DFT results

Calculations on a neutral Pt-on-Pd antisite defect (next to 2 Fe, 6 Ni, 2 Pd and 2 Pt) in Fe-Pt-Pd-Ni compound FePtPd3Ni3 [P-4m2, no. 115] (32-atom host supercell, chemical potentials taken from the elemental phases) with MACE-MPA-0 (machine-learned potential) yield a formation energy E_f of -0.27 eV. Calculations on the (010) surface of CdZn4S2Te3 [Cm] (6.2 Å film) with DFT (PBEsol) yield a theoretical band gap of 1.78 eV. Calculations on a (11-20)-oriented surface of yttrium scandium nitride YSc2N [R-3m, no. 166] (film 9.7 angstroms in thickness) with SevenNet-0 (machine-learned potential) yield a surface energy per unit area of 0.94 J m⁻². With r²SCANh, we obtain for Rb6Zr3S2F16 [P1, no. 1] (mid pair) (remark: doubtful: it includes the strain energy of another functional's geometry) a pair interaction energy (negative = attractive) of -2.884 eV. Calculations on the neutral Mg self-interstitial in magnesium rhodium bismuth oxide Mg2RhBiO6 [R3, no. 146] (40-atom host supercell, chemical potentials taken from the elemental phases) with r²SCAN+SOC (remark: doubtful: it includes the strain energy of another functional's geometry) yield a formation energy E_f of -3.10 eV. With BEEF-vdW, we obtain for the (101) surface of Fe4Zn3 [I4/mmm] (8.6 Å film) a N(E) within ~0.2 eV of E_F of 0.792 states/eV per atom, a spin polarisation in the vicinity of the Fermi level of -38.37 % and a maximum local spin moment of 2.743 Bohr magnetons. Calculations on the sodium lithium sulfide NaLi3S4 [C222, no. 21] with hybrid DFT (HSE06) (remark: doubtful: it includes the strain energy of another functional's geometry) yield a formation energy referenced to the I4/mmm phases of LiS and NaS of 22.35 meV atom⁻¹. With MACE-MPA-0 (machine-learned potential), we obtain for a (100)-oriented surface of Pt-Cu-Sn compound Pt4CuSn [C2/m, no. 12] (film 6.6 angstroms in thickness) a surface energy per unit area of 1.21 J m⁻². With DFT (PBEsol), we obtain for In5N2As2Sb [R3m] a ΔE_f of 0.16 eV atom⁻¹. Calculations on a Sn dopant on a Sc site in scandium indium sulfide ScIn3S6 [P2_1/m, no. 11] (site fraction 1/4) with hybrid DFT (HSE06) yield a theoretical width of the largest electronic gap close to E_F of 1.130 eV and a theoretical energy gap between occupied and unoccupied states of 0.000 eV. With DFT-LDA, we obtain for a neutral F interstitial in Cd6Se5Te [Pmm2] (24-atom cell, from the pure elements) (remark: doubtful: it includes the strain energy of another functional's geometry) a formation energy E_f of -2.21 eV. With r²SCAN+D3(BJ), we obtain for a Bi dopant on a Ti site in magnesium titanium tantalum oxide MgTiTa2O8 [C2, no. 5] (site fraction 1/4) (remark: doubtful: it includes the strain energy of another functional's geometry) a substitution energy of 8.21 eV. With hybrid DFT (HSE06), we obtain for a Ga dopant on an As site (4-fold site) in barium cobalt arsenide BaCo6As4 [I4/mmm, no. 139] (site fraction 1/16) a N(E) within ~0.4 eV of E_F of 0.367 states/eV per atom. With DFT (r2SCAN), we obtain for a neutral Ti-on-Ru antisite defect in Ti-Ru-Al compound TiRuAl2 [F-43m, no. 216] (32-atom host supercell, chemical potentials taken from the elemental phases) a formation energy E_f of 2.50 eV. Calculations on a (100)-oriented surface of Rb3O4F [I4/mmm, no. 139] (film 6.1 angstroms in thickness) with HSEsol yield a theoretical band gap of 0.00 eV. Calculations on a neutral Ge vacancy in Sr3NiAl3Ge2 [P31m] (27-atom cell, from the pure elements) with DFT (r2SCAN) yield a formation energy E_f of 0.78 eV. Calculations on a (110)-oriented surface of potassium barium antimonide KBaSb [F-43m, no. 216] (film 11.5 angstroms in thickness) with LAK yield a theoretical band gap of 1.00 eV. With DFT (r2SCAN), we obtain for a neutral Ti-site vacancy (site 2 of 3) in Mg-Ti-Ni compound MgTi5Ni6 [C2/m, no. 12] (24-atom supercell) a N(E) within ~0.4 eV of E_F of 0.868 states/eV per atom. Calculations on a Mn dopant on a vanadium site (site 6 of 6) in magnesium vanadium oxide MgV2O4 [P3m1, no. 156] (site fraction 1/12) with MS0 yield a substitution energy of 1.07 eV. With r²SCAN+D4, we obtain for As substituting for Se in CdHg3SeTe3 [R3m] (1 in 4) (remark: doubtful) a substitution energy of 1.18 eV. Calculations on Ga2PSb [Pmn2_1, no. 31] with vdW-DF-C09 yield a volume per atom of 24.7 Å³/atom. Calculations on a Pd dopant on an Ir site in B2 IrAl (site fraction 1/16) with DFT (r2SCAN) yield a unit-cell edge length a of 2.998 Å, an avg. dopant–NN distance (8 neighbors) of 2.594 Å and a volume change per atom of 0.415 %. With hybrid DFT (HSE06), we obtain for the (100) surface of Hf4Fe [I4/m] (3.8 Å film) a magnetization M of 0.49 Bohr magnetons per atom. With PBEsol+DMFT, we obtain for the vanadium gallium nitride V3Ga2N [P4_132, no. 213] a maximum dynamically screened moment of a d shell in the paramagnetic state of 0.229 Bohr magnetons and a maximum equal-time d-shell moment of 1.843 Bohr magnetons.